Crystal & Space group & Theory & Remark & Mixing enthalpy with respect to R32 GaAlO3 and R32 GaInO3 [meV/atom] \\
\hline
ordered GaAl0.5In0.5O3 & R3, no. 146 & GGA-PBE & doubtful: it includes the strain energy of another functional's geometry & 5.491 \\